Calculated properties

N on O's site near the interface of amorphous SiO2 on amorphous InGaZnO4, 1.3 Å into the amorphous SiO2 from interface 1 by HISS (remark: one site in one model; shallow levels aren't counted) => stable charge state at the VBM of amorphous InGaZnO<sub>4</sub> 1 e, equilibrium defect charge in the n-type limit, E<sub>F</sub> = E<sub>C</sub> of amorphous InGaZnO<sub>4</sub> -1 e
O vacancy next to 2 substitutional N on 2 neighboring O sites, near the interface of amorphous Al<sub>2</sub>O<sub>3</sub> on amorphous InGaZnO<sub>4</sub>, 0.2 angstroms inside the InGaZnO<sub>4</sub> (amorphous) from interface 1 by TASK (remark: one site in one model; shallow levels aren't counted; involves a charge at which two N have bonded as N2 or its anion; the defect moves or rebonds away from this site; includes a wider rearrangement of the stack; its depth differs with its charge) => stable charge state at the VBM of amorphous InGaZnO<sub>4</sub> 6 e
O interstitial near the amorphous HfO<sub>2</sub>/amorphous InGaZnO<sub>4</sub> interface, a-InGaZnO<sub>4</sub>, distance to interface 2: 5.9 Å, bonded neighbors at q = 0: 1 In, 1 O, 1 Zn, at q = -2: 1 Ga, 1 In, 1 Zn by HSE (remark: one site in one model; shallow levels aren't counted; its depth differs with its charge) => stable charge state at the VBM of amorphous InGaZnO<sub>4</sub> 0.00 e, equilibrium defect charge in the n-type limit, E<sub>F</sub> = E<sub>C</sub> of amorphous InGaZnO<sub>4</sub> -2 e